Simulation summary

Calculations on a neutral Se vacancy in TaMo3S6Se2 (space group P-6m2) (48-atom cell) with DFT (LDA) yield a mean density of states in a window of roughly ±0.4 eV centred on EF of 0.188 states/eV per atom.
Calculations on neutral Sn_{i} in Zr6AuSn2 (space group P31m, No. 157) (27 atoms per supercell) with DFT-r2SCAN yield a mean density of states in a window of roughly ±0.4 eV centred on EF of 0.707 states/eV per atom.
With DFT-HSE06, we obtain for Pb_{Sn} in Pd2AuSnSb (space group P3m1, No. 156) (site fraction 1/6) a mean density of states in a window of roughly ±0.4 eV centred on EF of 0.303 states/eV per atom.
Calculations on Hf_{V} (site 1 of 2) in V2NbMoTe8 (space group Pmm2, No. 25) (site fraction 1/4) with rVV10 yield a mean density of states in a window of roughly ±0.4 eV centred on EF of 0.638 states/eV per atom, a spin polarization near EF of 14.99 %, a total magnetic moment per cell of 3.916 μB and a maximum site-projected spin moment of 1.188 μB.